Relaxed structures from a DFT study of the reaction NH3(g) → NH2* + H* (dissociative adsorption; NH2 goes to the Ga atom and H to the N atom) at two bonded surface atoms (bare Ga and bare N) on clean GaN(10-10), strained by −1.5% in its plane

They can include metastable forms and reference structures, such as a clean host or a free molecule. Learned potentials proposed many of the starting structures, and made any amorphous part.

A slab (Ga48H19N49), relaxed in r2SCAN+rVV10 with the first 48 atoms held:
116
Lattice="12.517 0 0 0 10.193 0 0 0 22.5" pbc="T T F"
H 0 4.592 6
H 3.129 4.592 6
H 6.258 4.592 6
H 9.388 4.592 6
H 0 9.689 6
H 3.129 9.689 6
H 6.258 9.689 6
H 9.388 9.689 6
H 0 2.244 6.53
H 3.129 2.244 6.53
H 6.258 2.244 6.53
H 9.388 2.244 6.53
H 0 7.341 6.53
H 3.129 7.341 6.53
H 6.258 7.341 6.53
H 9.388 7.341 6.53
Ga 0 0 7.487
Ga 3.129 0 7.487
Ga 6.258 0 7.487
Ga 9.388 0 7.487
N 0 1.92 7.487
N 3.129 1.92 7.487
N 6.258 1.92 7.487
N 9.388 1.92 7.487
Ga 0 5.096 7.487
Ga 3.129 5.096 7.487
Ga 6.258 5.096 7.487
Ga 9.388 5.096 7.487
N 0 7.016 7.487
N 3.129 7.016 7.487
N 6.258 7.016 7.487
N 9.388 7.016 7.487
Ga 1.565 2.548 8.414
Ga 4.694 2.548 8.414
Ga 7.823 2.548 8.414
Ga 10.952 2.548 8.414
N 1.565 4.468 8.414
N 4.694 4.468 8.414
N 7.823 4.468 8.414
N 10.952 4.468 8.414
Ga 1.565 7.645 8.414
Ga 4.694 7.645 8.414
Ga 7.823 7.645 8.414
Ga 10.952 7.645 8.414
N 1.565 9.565 8.414
N 4.694 9.565 8.414
N 7.823 9.565 8.414
N 10.952 9.565 8.414
N 1.573 1.902 10.235
N 4.694 1.898 10.23
N 7.814 1.902 10.235
N 10.952 1.898 10.23
N 1.563 6.993 10.23
N 4.694 6.993 10.23
N 7.824 6.993 10.23
N 10.952 6.996 10.232
Ga 1.567 5.047 10.264
Ga 4.694 5.047 10.263
Ga 7.82 5.047 10.264
Ga 10.952 5.05 10.264
Ga 10.952 10.147 10.265
Ga 1.565 10.153 10.262
Ga 4.694 10.152 10.258
Ga 7.823 10.153 10.262
Ga 0.003 2.539 11.14
Ga 9.385 2.539 11.139
Ga 0.001 7.636 11.143
Ga 3.129 7.629 11.141
Ga 6.259 7.629 11.141
Ga 9.387 7.636 11.143
Ga 3.146 2.54 11.171
Ga 6.242 2.54 11.171
N 0 4.459 11.212
N 3.13 4.461 11.21
N 6.258 4.461 11.211
N 9.388 4.459 11.212
N 0.002 9.556 11.215
N 3.132 9.551 11.209
N 6.255 9.551 11.209
N 9.385 9.556 11.215
N 3.147 1.889 13.033
N 6.241 1.889 13.033
N 9.391 1.881 13.023
N 12.513 1.881 13.023
N 0.002 6.98 13.028
N 3.127 6.976 13.023
N 6.261 6.976 13.023
N 9.386 6.98 13.029
Ga 3.152 5.037 13.134
Ga 6.236 5.037 13.134
Ga 0.005 5.052 13.133
Ga 9.383 5.052 13.133
Ga 0.001 10.15 13.137
Ga 3.125 10.158 13.106
Ga 6.263 10.158 13.106
Ga 9.387 10.15 13.137
Ga 1.571 2.681 13.683
Ga 7.816 2.681 13.683
Ga 10.952 2.688 13.703
Ga 1.568 7.781 13.705
Ga 4.694 7.76 13.704
Ga 7.82 7.781 13.705
Ga 10.952 7.778 13.708
Ga 4.694 2.636 13.933
N 1.57 4.462 13.985
N 4.694 4.474 14.012
N 7.818 4.462 13.985
N 10.953 4.471 13.99
N 1.573 9.566 13.998
N 4.694 9.551 14
N 7.814 9.566 13.998
N 10.952 9.561 13.996
H 4.694 0.598 15.351
N 4.695 1.596 15.687
H 3.878 1.763 16.264
H 5.515 1.761 16.261

A slab (Ga48H19N49), relaxed in r2SCAN+rVV10 with the first 48 atoms held:
116
Lattice="12.517 0 0 0 10.193 0 0 0 22.5" pbc="T T F"
H 0 4.592 6
H 3.129 4.592 6
H 6.258 4.592 6
H 9.388 4.592 6
H 0 9.689 6
H 3.129 9.689 6
H 6.258 9.689 6
H 9.388 9.689 6
H 0 2.244 6.53
H 3.129 2.244 6.53
H 6.258 2.244 6.53
H 9.388 2.244 6.53
H 0 7.341 6.53
H 3.129 7.341 6.53
H 6.258 7.341 6.53
H 9.388 7.341 6.53
Ga 0 0 7.487
Ga 3.129 0 7.487
Ga 6.258 0 7.487
Ga 9.388 0 7.487
N 0 1.92 7.487
N 3.129 1.92 7.487
N 6.258 1.92 7.487
N 9.388 1.92 7.487
Ga 0 5.096 7.487
Ga 3.129 5.096 7.487
Ga 6.258 5.096 7.487
Ga 9.388 5.096 7.487
N 0 7.016 7.487
N 3.129 7.016 7.487
N 6.258 7.016 7.487
N 9.388 7.016 7.487
Ga 1.565 2.548 8.414
Ga 4.694 2.548 8.414
Ga 7.823 2.548 8.414
Ga 10.952 2.548 8.414
N 1.565 4.468 8.414
N 4.694 4.468 8.414
N 7.823 4.468 8.414
N 10.952 4.468 8.414
Ga 1.565 7.645 8.414
Ga 4.694 7.645 8.414
Ga 7.823 7.645 8.414
Ga 10.952 7.645 8.414
N 1.565 9.565 8.414
N 4.694 9.565 8.414
N 7.823 9.565 8.414
N 10.952 9.565 8.414
N 1.573 1.902 10.235
N 4.694 1.898 10.23
N 7.814 1.902 10.235
N 10.952 1.898 10.23
N 1.563 6.993 10.23
N 4.694 6.993 10.229
N 7.824 6.993 10.23
N 10.952 6.996 10.232
Ga 1.567 5.047 10.264
Ga 4.694 5.047 10.263
Ga 7.821 5.047 10.264
Ga 10.952 5.051 10.264
Ga 10.952 10.147 10.265
Ga 1.565 10.153 10.262
Ga 4.694 10.152 10.258
Ga 7.823 10.153 10.262
Ga 0.003 2.539 11.14
Ga 9.385 2.539 11.139
Ga 0.001 7.636 11.144
Ga 3.129 7.629 11.141
Ga 6.259 7.629 11.141
Ga 9.387 7.636 11.144
Ga 3.146 2.54 11.171
Ga 6.242 2.54 11.171
N 0 4.46 11.212
N 3.13 4.461 11.211
N 6.258 4.461 11.211
N 9.388 4.459 11.212
N 0.002 9.556 11.215
N 3.132 9.551 11.209
N 6.255 9.551 11.209
N 9.385 9.556 11.215
N 3.147 1.89 13.033
N 6.241 1.889 13.033
N 9.392 1.881 13.023
N 12.513 1.881 13.023
N 0.002 6.98 13.028
N 3.127 6.976 13.023
N 6.261 6.976 13.023
N 9.386 6.98 13.028
Ga 3.152 5.037 13.134
Ga 6.236 5.037 13.134
Ga 0.004 5.052 13.133
Ga 9.383 5.052 13.133
Ga 0.001 10.15 13.137
Ga 3.125 10.158 13.106
Ga 6.262 10.158 13.106
Ga 9.386 10.15 13.137
Ga 1.572 2.681 13.684
Ga 7.817 2.681 13.683
Ga 10.953 2.688 13.703
Ga 1.568 7.781 13.705
Ga 4.694 7.76 13.704
Ga 7.82 7.781 13.705
Ga 10.952 7.779 13.708
Ga 4.694 2.636 13.934
N 1.569 4.462 13.985
N 4.694 4.474 14.012
N 7.818 4.462 13.985
N 10.952 4.471 13.99
N 1.573 9.566 13.998
N 4.693 9.551 14
N 7.814 9.567 13.998
N 10.952 9.562 13.996
H 4.689 0.597 15.349
N 4.696 1.595 15.686
H 3.883 1.767 16.268
H 5.52 1.754 16.258

A slab (Ga48H19N49), relaxed in r2SCAN+rVV10 with the first 48 atoms held:
116
Lattice="12.517 0 0 0 10.193 0 0 0 22.5" pbc="T T F"
H 0 4.592 6
H 3.129 4.592 6
H 6.258 4.592 6
H 9.388 4.592 6
H 0 9.689 6
H 3.129 9.689 6
H 6.258 9.689 6
H 9.388 9.689 6
H 0 2.244 6.53
H 3.129 2.244 6.53
H 6.258 2.244 6.53
H 9.388 2.244 6.53
H 0 7.341 6.53
H 3.129 7.341 6.53
H 6.258 7.341 6.53
H 9.388 7.341 6.53
Ga 0 0 7.487
Ga 3.129 0 7.487
Ga 6.258 0 7.487
Ga 9.388 0 7.487
N 0 1.92 7.487
N 3.129 1.92 7.487
N 6.258 1.92 7.487
N 9.388 1.92 7.487
Ga 0 5.096 7.487
Ga 3.129 5.096 7.487
Ga 6.258 5.096 7.487
Ga 9.388 5.096 7.487
N 0 7.016 7.487
N 3.129 7.016 7.487
N 6.258 7.016 7.487
N 9.388 7.016 7.487
Ga 1.565 2.548 8.414
Ga 4.694 2.548 8.414
Ga 7.823 2.548 8.414
Ga 10.952 2.548 8.414
N 1.565 4.468 8.414
N 4.694 4.468 8.414
N 7.823 4.468 8.414
N 10.952 4.468 8.414
Ga 1.565 7.645 8.414
Ga 4.694 7.645 8.414
Ga 7.823 7.645 8.414
Ga 10.952 7.645 8.414
N 1.565 9.565 8.414
N 4.694 9.565 8.414
N 7.823 9.565 8.414
N 10.952 9.565 8.414
N 1.57 1.905 10.231
N 4.695 1.898 10.222
N 7.815 1.907 10.237
N 10.955 1.902 10.238
Ga 4.694 5.055 10.25
N 1.563 6.991 10.231
N 4.695 6.997 10.231
N 7.823 6.991 10.232
N 10.952 6.993 10.233
Ga 1.561 5.046 10.261
Ga 7.825 5.046 10.262
Ga 10.953 5.047 10.269
Ga 10.953 10.15 10.265
Ga 1.563 10.155 10.262
Ga 4.693 10.152 10.26
Ga 7.824 10.156 10.262
Ga -0.001 7.637 11.147
Ga 3.126 7.643 11.135
Ga 6.262 7.646 11.137
Ga 9.389 7.636 11.146
Ga 0.01 2.535 11.159
Ga 3.146 2.523 11.168
Ga 6.236 2.523 11.178
Ga 9.385 2.537 11.15
N 0.003 4.458 11.219
N 3.141 4.454 11.201
N 6.247 4.454 11.207
N 9.385 4.459 11.219
N 0.001 9.557 11.213
N 3.128 9.556 11.205
N 6.259 9.561 11.21
N 9.387 9.557 11.212
N 0.014 1.887 13.048
N 3.152 1.905 13.002
N 6.229 1.909 13.035
N 9.388 1.885 13.036
N 0.002 6.972 13.03
N 3.131 6.965 13.021
N 6.258 6.969 13.024
N 9.385 6.976 13.031
Ga 0.006 5.043 13.145
Ga 3.091 5.038 13.064
Ga 6.294 5.043 13.069
Ga 9.388 5.048 13.145
Ga 0.002 10.153 13.138
Ga 3.122 10.178 13.121
Ga 6.261 10.178 13.129
Ga 9.389 10.151 13.135
Ga 1.604 2.659 13.748
Ga 7.805 2.668 13.711
Ga 10.958 2.678 13.72
Ga 1.568 7.779 13.705
Ga 4.692 7.798 13.665
Ga 7.821 7.785 13.706
Ga 10.954 7.776 13.711
N 4.695 4.436 13.942
N 1.578 4.46 13.995
N 7.812 4.46 13.997
N 10.953 4.463 13.998
N 1.57 9.558 13.98
N 4.691 9.566 13.966
N 7.819 9.565 13.985
N 10.952 9.559 13.987
Ga 4.673 2.489 14.066
H 4.678 4.774 14.904
N 4.334 1.989 15.812
H 4.462 0.995 15.967
H 4.803 2.493 16.552

A slab (Ga48H19N49), relaxed in r2SCAN+rVV10 with the first 48 atoms held:
116
Lattice="12.517 0 0 0 10.193 0 0 0 22.5" pbc="T T F"
H 0 4.592 6
H 3.129 4.592 6
H 6.258 4.592 6
H 9.388 4.592 6
H 0 9.689 6
H 3.129 9.689 6
H 6.258 9.689 6
H 9.388 9.689 6
H 0 2.244 6.53
H 3.129 2.244 6.53
H 6.258 2.244 6.53
H 9.388 2.244 6.53
H 0 7.341 6.53
H 3.129 7.341 6.53
H 6.258 7.341 6.53
H 9.388 7.341 6.53
Ga 0 0 7.487
Ga 3.129 0 7.487
Ga 6.258 0 7.487
Ga 9.388 0 7.487
N 0 1.92 7.487
N 3.129 1.92 7.487
N 6.258 1.92 7.487
N 9.388 1.92 7.487
Ga 0 5.096 7.487
Ga 3.129 5.096 7.487
Ga 6.258 5.096 7.487
Ga 9.388 5.096 7.487
N 0 7.016 7.487
N 3.129 7.016 7.487
N 6.258 7.016 7.487
N 9.388 7.016 7.487
Ga 1.565 2.548 8.414
Ga 4.694 2.548 8.414
Ga 7.823 2.548 8.414
Ga 10.952 2.548 8.414
N 1.565 4.468 8.414
N 4.694 4.468 8.414
N 7.823 4.468 8.414
N 10.952 4.468 8.414
Ga 1.565 7.645 8.414
Ga 4.694 7.645 8.414
Ga 7.823 7.645 8.414
Ga 10.952 7.645 8.414
N 1.565 9.565 8.414
N 4.694 9.565 8.414
N 7.823 9.565 8.414
N 10.952 9.565 8.414
N 1.569 1.904 10.231
N 4.695 1.898 10.221
N 7.815 1.907 10.237
N 10.955 1.902 10.238
Ga 4.694 5.055 10.249
N 1.563 6.991 10.231
N 4.695 6.997 10.231
N 7.823 6.991 10.232
N 10.952 6.993 10.233
Ga 1.561 5.046 10.261
Ga 7.825 5.045 10.262
Ga 10.953 5.047 10.269
Ga 10.953 10.15 10.265
Ga 1.563 10.155 10.262
Ga 4.693 10.151 10.26
Ga 7.824 10.156 10.262
Ga 9.385 2.537 11.15
Ga -0.001 7.637 11.147
Ga 3.126 7.642 11.135
Ga 6.262 7.645 11.138
Ga 9.389 7.636 11.146
Ga 0.01 2.535 11.159
Ga 3.146 2.523 11.167
Ga 6.236 2.523 11.178
N 0.003 4.457 11.219
N 3.141 4.454 11.2
N 6.247 4.453 11.207
N 9.385 4.459 11.219
N 0 9.557 11.213
N 3.128 9.556 11.204
N 6.26 9.56 11.21
N 9.387 9.556 11.212
N 0.015 1.886 13.048
N 3.152 1.904 12.999
N 6.229 1.908 13.035
N 9.388 1.885 13.036
N 0.002 6.971 13.03
N 3.131 6.964 13.02
N 6.259 6.968 13.025
N 9.385 6.975 13.032
Ga 0.006 5.042 13.145
Ga 3.092 5.037 13.063
Ga 6.294 5.042 13.069
Ga 9.388 5.048 13.146
Ga 0.002 10.152 13.138
Ga 3.121 10.178 13.121
Ga 6.261 10.177 13.129
Ga 9.388 10.151 13.135
Ga 7.806 2.667 13.711
Ga 10.959 2.677 13.72
Ga 1.568 7.777 13.704
Ga 4.692 7.798 13.665
Ga 7.821 7.784 13.706
Ga 10.954 7.775 13.711
Ga 1.605 2.658 13.75
N 4.695 4.435 13.943
N 1.579 4.459 13.995
N 7.812 4.46 13.998
N 10.953 4.463 13.997
N 1.57 9.557 13.98
N 4.691 9.565 13.966
N 7.818 9.565 13.987
N 10.952 9.559 13.987
Ga 4.672 2.488 14.065
H 4.679 4.774 14.904
N 4.324 1.98 15.807
H 4.46 0.985 15.954
H 4.79 2.482 16.553
